| Compound | System | Functional | Remark | Result |
|---|---|---|---|---|
| unsupported 6-cation-layer (010) slab cleaved from ferroelectric o-Hf0.5Zr0.5O2 (Pca21) | c-axis polarization, alternating hafnium and zirconium planes, H2O uptake of 3 per 27 Å² per side | r2SCAN+rVV10 | not checked against measurements; some molecules are loosely bound and turn easily; sensitive to the arrangement of H | cation interlayer distance d_1,2, counted from the higher-vacuum-level face 2.303 angstrom; cation interlayer distance d_2,3, counted from the higher-vacuum-level face 2.695 angstrom; cation interlayer distance d_3,4, counted from the higher-vacuum-level face 2.334 angstrom; cation interlayer distance d_4,5, counted from the higher-vacuum-level face 2.695 angstrom; cation interlayer distance d_5,6, counted from the higher-vacuum-level face 2.305 angstrom |
| a free-standing (110) film of 8 cation layers cut from monoclinic (P21/c) HfO2 | with 3 HCl taken up on each face per 38 Å² cell | r2SCAN+rVV10 | not checked against measurements | cation sublattice layer spacing L1–L2 (L1 at the surface, both faces averaged) 1.597 angstrom; cation sublattice layer spacing L2–L3 (L1 at the surface, both faces averaged) 2.038 angstrom; cation sublattice layer spacing L3–L4 (L1 at the surface, both faces averaged) 1.550 angstrom; cation sublattice layer spacing L4–L5 (L1 at the surface, both faces averaged) 2.070 angstrom |
| a free-standing (010) film of 12 cation layers cut from θ (C2/m) Al2O3 | indexed on a 11.8 × 2.9 × 5.6 Å cell, bare | r2SCAN+rVV10 | not checked against measurements | cation sublattice layer spacing L1–L2 (L1 at the surface, both faces averaged) 1.653 angstrom; cation sublattice layer spacing L2–L3 (L1 at the surface, both faces averaged) 1.403 angstrom; cation sublattice layer spacing L3–L4 (L1 at the surface, both faces averaged) 1.476 angstrom; cation sublattice layer spacing L4–L5 (L1 at the surface, both faces averaged) 1.441 angstrom; cation sublattice layer spacing L5–L6 (L1 at the surface, both faces averaged) 1.457 angstrom; cation sublattice layer spacing L6–L7 (L1 at the surface, both faces averaged) 1.447 angstrom |
| unsupported (0001) film of hexagonal (P-3m1) La2O3, 4 cation layers thick | indexed with a = 3.9 Å, b = 3.9 Å, c = 6.1 Å, (2×2) slab, each surface with 1 adsorbed H2O per 53 Å² | r2SCAN+rVV10 | not checked against measurements; it may have no barrier to the lower form; only metastable | cation sublattice layer spacing L1–L2 (L1 at the surface, both faces averaged) 2.987 angstrom; cation sublattice layer spacing L2–L3 (L1 at the surface, both faces averaged) 3.158 angstrom |